{"compound": "scandium dioxide", "space_group": "P1̄", "system": "uniaxially strained by +3% along [001], zero transverse strain", "method": "MACE-MPA-0 (machine-learned potential)", "remark": "without LO-TO splitting", "ω_max(Γ) [cm⁻¹]": 1004}
{"compound": "Ca₂CdSe₂F₂", "space_group": "P4̄m2", "method": "PET-MAD-S 1.6 (machine-learned potential)", "bulk modulus B_0 [GPa]": 59}